DFT results

Within PW6B95-D3(BJ)//ωB97X-D3(BJ), the reactant complex of the gas-phase ligand exchange NbCl5 + Al(C2H5)3 → Nb(C2H5)Cl4 + Al(C2H5)2Cl (singlet) (remark: not checked against measurements) is found to have a relative enthalpy ΔH at 298 K (isolated reactants taken as zero) of -47.2 kJ/mol. Within r2SCAN-D4//ωB97X-D3(BJ), the gas-phase adduct of RhCl(PF3)2 with HI preceding protonolysis to RhI(PF3)2 and HCl (singlet spin state) (remark: not checked against measurements) is found to have a relative enthalpy ΔH at 298 K (isolated reactants taken as zero) of -75.5 kJ/mol. Within r2SCAN-D4//ωB97X-D3(BJ), the product complex of the gas-phase abstraction Ni(acac)2 + OH → Ni(CH3C(O)CHC(CH2)O)(acac) + H2O (quartet; acac: acetylacetonate) (remark: not checked against measurements; a ground state's spin is unsure) is found to have a relative enthalpy ΔH at 298 K (isolated reactants taken as zero) of -156.9 kJ/mol. the product complex of the vapor-phase ligand redistribution NbBr5 + AlI3 → NbBr4I + AlBrI2 (singlet spin state) was studied in PW6B95-D3(BJ)//ωB97X-D3(BJ) (remark: not checked against measurements), where its relative enthalpy ΔH at 298 K (isolated reactants taken as zero) equals -103.4 kJ/mol. the reactant complex of the gas-phase reaction HfI4 + Si(O)(OSiH3)2 → Hf(OSiI(OSiH3)2)I3 (singlet; second reactant: a molecular model of a silanone, which is an Si=O; surface modeled: silica) was studied in PW6B95-D3(BJ)//ωB97X-D3(BJ) (remark: not checked against measurements), where its relative enthalpy ΔH at 298 K (isolated reactants taken as zero) equals -106.3 kJ/mol. the reactant complex of the gas-phase oxidative addition Ni(PF3)3 + SiH2Cl2 → NiH(SiHCl2)(PF3)3 (singlet) was studied in PBE0-D3(BJ)//ωB97X-D3(BJ) (ωB97X-V for some structures) (remark: not checked against measurements), where its relative enthalpy ΔH at 298 K (isolated reactants taken as zero) equals -47.5 kJ/mol. Within PBE0-D3(BJ)//ωB97X-D3(BJ), an intermediate of the gas-phase reaction SiCl(CH3)3 + Si(NH2)4 → Si(CH3)3(NHSi(NH2)3) + HCl (singlet, whose only reacting bonds are the old H-N and the new Si-N; second reactant: a molecular model of an amino group; surface modeled: silicon nitride) (remark: not checked against measurements) is found to have a relative enthalpy ΔH at 298 K (isolated reactants taken as zero) of 0.8 kJ/mol. the reactant complex of the gas-phase ligand exchange BCl3 + SiH3N(CH3)2 → BCl2N(CH3)2 + SiH3Cl (singlet) was studied in PW6B95-D3(BJ)//ωB97X-D3(BJ) (remark: not checked against measurements), where its relative enthalpy ΔH at 298 K (isolated reactants taken as zero) equals -97.0 kJ/mol. Within ωB97M-V//ωB97X-D3(BJ), a reaction intermediate on the gas-phase addition pathway from WO2Cl2 and BH3 to WH(O)(BH2O)Cl2 (total spin 0, having both the existing and the new bonds) (remark: not checked against measurements) is found to have a relative enthalpy ΔH at 298 K (isolated reactants taken as zero) of -89.0 kJ/mol. the pre-reactive complex of the abstraction MoBr4 + H → MoBr3 + HBr in the gas phase (2S + 1 = 4) was studied in PBE0-D3(BJ)//ωB97X-D3(BJ) (remark: not checked against measurements), where its relative enthalpy ΔH at 298 K (isolated reactants taken as zero) equals -36.1 kJ/mol. the product complex of the gas-phase ligand exchange Cu(dmap)2 + Si2H6 → CuH(dmap) + CH3N(CH3)CH2CH(CH3)OSiH2SiH3 (doublet; dmap: 1-dimethylamino-2-propoxide) was studied in r2SCAN-D4//ωB97X-D3(BJ) (remark: not checked against measurements), where its relative enthalpy ΔH at 298 K (isolated reactants taken as zero) equals -25.8 kJ/mol. Within r2SCAN-D4//ωB97X-D3(BJ), the reactant complex of the gas-phase ligand exchange Ir(MeCp)(chd) + Al(CH3)3 → Ir(CH3)(chd) + Al(MeCp)(CH3)2 (singlet; chd: 1,3-cyclohexadiene) (remark: not checked against measurements) is found to have a relative enthalpy ΔH at 298 K (isolated reactants taken as zero) of -23.5 kJ/mol. the product complex of the gas-phase reaction Si(CH3)3(N(CH3)2) + Si(NH2)(OSiH3)3 → Si(CH3)3(NHSi(OSiH3)3) + HN(CH3)2 (singlet; second reactant: a molecular model of an amino group on oxide; surface modeled: silicon oxynitride) was studied in ωB97M-V//ωB97X-D3(BJ) (remark: not checked against measurements), where its relative enthalpy ΔH at 298 K (isolated reactants taken as zero) equals -52.4 kJ/mol. Within r2SCAN-D4//ωB97X-D3(BJ), the product complex of the gas-phase ligand exchange MoO2Br2 + Al(CH3)3 → MoO2(CH3)Br + Al(CH3)2Br (singlet) (remark: not checked against measurements) is found to have a relative enthalpy ΔH at 298 K (isolated reactants taken as zero) of -135.7 kJ/mol. an intermediate minimum on the potential energy surface for the gas-phase ligand exchange MoO2Cl2 + BH3 → MoH(O)2Cl + BH2Cl (total spin 0, having both the existing and the new bonds) was studied in PW6B95-D3(BJ)//ωB97X-D3(BJ) (remark: not checked against measurements), where its relative enthalpy ΔH at 298 K (isolated reactants taken as zero) equals -50.5 kJ/mol. Within PBE0-D3(BJ)//ωB97X-D3(BJ), the reactant complex of the gas-phase abstraction Rh(acac)(cod) + OH → Rh(cyclo[CH2CH2CHCHCH2CHCHCH])(acac) + H2O (doublet; acac: acetylacetonate, cod: 1,5-cyclooctadiene) (remark: not checked against measurements) is found to have a relative enthalpy ΔH at 298 K (isolated reactants taken as zero) of -127.1 kJ/mol. the reactant complex of the gas-phase reaction CH3CH2OH + Si(OCH3)(OSiH3)3 → Si(OH)(OSiH3)3 + CH3CH2OCH3 (singlet; second reactant: a molecular model of a methoxy group; surface modeled: silica) was studied in PBE0-D3(BJ)//ωB97X-D3(BJ) (remark: not checked against measurements), where its relative enthalpy ΔH at 298 K (isolated reactants taken as zero) equals -28.3 kJ/mol. Within ωB97M-V//ωB97X-D3(BJ), the product complex of the gas-phase silylation Ta((CH3)3CN)(N(CH3)2)3 + Si2H6 → Ta((CH3)3CN)(N(CH3)2)2(SiH3) + SiH3N(CH3)2 (singlet spin state) (remark: not checked against measurements) is found to have a relative enthalpy ΔH at 298 K (isolated reactants taken as zero) of -8.3 kJ/mol. Within r2SCAN-D4//ωB97X-D3(BJ), the precursor complex for gas-phase conversion of HCl and Si(NH2)4 into NH3 and SiCl(NH2)3 (singlet; second reactant: a molecular model of an amino group; surface modeled: silicon nitride) (remark: not checked against measurements) is found to have a relative enthalpy ΔH at 298 K (isolated reactants taken as zero) of -48.2 kJ/mol. the reactant complex of the gas-phase reaction Si(CH3)3(N(CH3)2) + cyclo[OSiH2OSiH2] → Si(CH3)3(OSiH2OSiH2N(CH3)2) (singlet; second reactant: a molecular model of a siloxane ring of two Si; surface modeled: silica) was studied in ωB97M-V//ωB97X-D3(BJ) (remark: not checked against measurements), where its relative enthalpy ΔH at 298 K (isolated reactants taken as zero) equals -55.3 kJ/mol. Within ωB97M-V//ωB97X-D3(BJ), the reactant complex of the gas-phase abstraction Ru(CH2CHCHCH2)(PhEt) + Cl → Ru(cyclo[C(CH2CH2)CHCHCHCHCH])(CH2CHCHCH2) + HCl (doublet; PhEt: ethylbenzene) (remark: not checked against measurements) is found to have a relative enthalpy ΔH at 298 K (isolated reactants taken as zero) of -171.8 kJ/mol. Within PW6B95-D3(BJ)//ωB97X-D3(BJ), the product complex of the gas-phase reaction Si(CH3)2(N(CH3)2)2 + Si(OCH3)(OSiH3)3 → Si(CH3)2(OCH3)(N(CH3)2) + Si(OSiH3)3(N(CH3)2) (singlet; second reactant: a molecular model of a methoxy group; surface modeled: silica) (remark: not checked against measurements) is found to have a relative enthalpy ΔH at 298 K (isolated reactants taken as zero) of -38.2 kJ/mol. the reactant complex of the gas-phase reaction Al(CH3CH(CH3)O)(CH3)2 + Si(OH)3(Si(OH)3) → Al(Si(OH)3)(CH3)2 + Si(OH)3(OCH(CH3)2) (singlet; second reactant: a molecular model of an oxygen vacancy, which is an Si-Si bond; surface modeled: silica) was studied in PBE0-D3(BJ)//ωB97X-D3(BJ) (remark: not checked against measurements), where its relative enthalpy ΔH at 298 K (isolated reactants taken as zero) equals -117.3 kJ/mol. the entrance complex for the Rh(CO)2 + SiCl4 abstraction channel of the gas-phase RhCl(CO)2 + SiCl3 reaction (spin multiplicity 2) was studied in r2SCAN-D4//ωB97X-D3(BJ) (remark: not checked against measurements), where its relative enthalpy ΔH at 298 K (isolated reactants taken as zero) equals -168.6 kJ/mol. Within ωB97M-V//ωB97X-D3(BJ), the product complex of the gas-phase ligand exchange B(CH3)3 + AlH3 → BH(CH3)2 + AlH2(CH3) (singlet) (remark: not checked against measurements) is found to have a relative enthalpy ΔH at 298 K (isolated reactants taken as zero) of -107.1 kJ/mol. the product complex of the vapor-phase ligand redistribution MoO2Br2 + SiH(CH3)3 → MoH(O)2Br + SiBr(CH3)3 (singlet spin state) was studied in ωB97M-V//ωB97X-D3(BJ) (remark: not checked against measurements), where its relative enthalpy ΔH at 298 K (isolated reactants taken as zero) equals -9.3 kJ/mol. Within PBE0-D3(BJ)//ωB97X-D3(BJ), an intermediate of the gas-phase protolysis NbI5 + N2H4 → Nb(NH2NH)I4 + HI (singlet, whose only reacting bonds are the old H-N and the new Nb-N) (remark: not checked against measurements) is found to have a relative enthalpy ΔH at 298 K (isolated reactants taken as zero) of -78.4 kJ/mol. the reactant complex of the gas-phase oxidative addition Rh(EtCp)(CO) + HCl → RhH(EtCp)Cl(CO) (singlet) was studied in PW6B95-D3(BJ)//ωB97X-D3(BJ) (remark: not checked against measurements), where its relative enthalpy ΔH at 298 K (isolated reactants taken as zero) equals -58.3 kJ/mol. Within PBE0-D3(BJ)//ωB97X-D3(BJ), the reactant complex of the gas-phase reaction MoO2Br2 + Si(O)(OSiH3)2 → MoO2(OSiBr(OSiH3)2)Br (singlet; second reactant: a molecular model of a silanone, which is an Si=O; surface modeled: silica) (remark: not checked against measurements) is found to have a relative enthalpy ΔH at 298 K (isolated reactants taken as zero) of -54.0 kJ/mol. Within PW6B95-D3(BJ)//ωB97X-D3(BJ), an intermediate of the gas-phase silylation IrCp(CO)2 + SiH4 → Ir(SiH3)(CO)2 + CpH (2S+1 = 1, sole reacting bonds present: Ir–C (reactant side), Ir–Si (product side)) (remark: not checked against measurements) is found to have a relative enthalpy ΔH at 298 K (isolated reactants taken as zero) of 26.4 kJ/mol. Within r2SCAN-D4//ωB97X-D3(BJ), the reactant complex of the gas-phase ligand exchange Ru(dmpd)2 + AlH3 → RuH(dmpd) + AlH2(dmpd) (singlet; dmpd: 2,4-dimethylpentadienyl) (remark: not checked against measurements) is found to have a relative enthalpy ΔH at 298 K (isolated reactants taken as zero) of -52.0 kJ/mol. the product complex of the gas-phase silylation Co(acac)2 + SiH4 → Co(SiH3)(acac) + Hacac (quartet; Hacac: acetylacetone (enol), acac: acetylacetonate) was studied in PBE0-D3(BJ)//ωB97X-D3(BJ) (remark: not checked against measurements), where its relative enthalpy ΔH at 298 K (isolated reactants taken as zero) equals 79.5 kJ/mol.